Task: estimate the PBEsol result for a (11-20) film of CuGdO2 (thickness ≈ 7 Å, indices referred to the ordered cell, La substituted for the outermost Gd).
Answer: valence band maximum below the vacuum level 3.26 eV

Q: What does PBEsol give for a nitrogen substitutional on boron (N_B) in Mn2LaBSi2 (P4/mmm) (1/4 substitution)?
A: The energy of substitution is -0.61 eV.

Q: What does r2SCAN give for the (010) surface of MgTe2 (Pnnm) (17.6 Å film)?
A: The valence band maximum below the vacuum level is 4.98 eV.

Q: What does PBEsol give for YAlN2 (Pna21)?
A: The electron effective mass is 0.84 m0.

Q: What does HSE06 give for a neutral Te-on-Hg antisite (next to 1 Se and 3 Te) in Cd4Hg2SeTe5 (P3m1) (36-atom cell)?
A: The theoretical max. energy gap near E_F is 0.729 eV and the theoretical HOMO-LUMO energy gap ΔE_HL is 0.729 eV.

Q: What does rev-vdW-DF2 give for ZrSSe (Cm)?
A: The cell volume per atom is 23.9 A^3/atom.

Task: estimate the r2SCAN result for a manganese substitutional on aluminum (Mn_Al) in Heusler AlCo2Ta (1/8 substitution).
Answer: density of electronic states g(E) within roughly 0.4 eV on either side of the Fermi level 0.240 states/eV per atom, near-E_F spin polarization 96.83 %, total spin moment per cell 20 μ_B and largest atomic spin magnetic moment 3.645 μ_B

Q: What does r2SCAN give for the In2AgNi(010) surface (Imm2) (film thickness 4.3 Å)?
A: The average nearest-neighbour interatomic distance is 2.548 Å, the film thickness t from the outermost nuclear positions is 6.782 Å and the shortest interatomic contact is 2.530 Å.

Q: What does HISS+SOC give for a (110) film of CdLu (around 13 angstroms thick, outermost cadmium swapped out for mercury)?
A: The E_vac − E_F is 3.90 eV.

Task: estimate the PET-OMat-S (machine-learned potential) result for a manganese substitutional on cobalt (Mn_Co) in dicobalt boride (I4/mcm) (1/16 substitution).
Answer: energy of substitution -0.16 eV

Q: What does EAM (force field) give for Ag3Pt4Pd (Amm2)?
A: The G_H is 52.06 GPa, the polycrystalline Young's modulus (Hill) is 142.6 GPa, the highest zone-center phonon frequency of the computed cell is 197.9 cm⁻¹, the energy relative to the composition-weighted average of Pt5Ag3 and Pd5Ag3 in their Amm2 forms is -13.69 meV per atom, the polycrystalline Poisson's ratio ν (Hill average) is 0.370 and the v_L (polycrystal) is 3.912 km/s.

Q: What does PBEsol give for Cu6Zn2Au3 (C2/m)?
A: The cell volume per atom is 13.3 A^3/atom.

Q: What does vdW-DF2 give for a neutral P vacancy (next to 4 Ga) in Ga3AlP3Sb (R3m) (32-atom cell, from the pure elements) (remark: doubtful: it includes the strain energy of another functional's geometry)?
A: The ΔE_f is 0.62 eV.

Task: estimate the HISS result for the MnCuSrGe2(100) surface (I-4m2) (film thickness 6.3 Å).
Answer: density of electronic states g(E) within roughly 0.2 eV on either side of the Fermi level 0.242 states/eV per atom and largest atomic spin magnetic moment 4.202 μ_B

Q: What does PBEsol give for a silver substitutional on iridium (Ag_Ir) in IrGe4 (P3121) (1/6 substitution)?
A: The density of electronic states g(E) within roughly 0.4 eV on either side of the Fermi level is 0.251 states/eV per atom.

Task: estimate the HSE06 result for a neutral Si-on-C antisite in Sn2Si5C (Pm) (32-atom cell, from the pure elements) (remark: doubtful: it includes the strain energy of another functional's geometry).
Answer: ΔE_f -3.18 eV